Simulation summary

PtLaGe3 (space group P2/m); rev-vdW-DF2 (remark: doubtful); DOS within ~0.2 eV of EF: 0.334 states/eV per atom
PtSiSb (space group Pbca), neutral Pt-on-Si antisite, 24-atom cell, from the pure elements; PET-MAD-S 1.6 (machine-learned potential); formation energy: 1.40 eV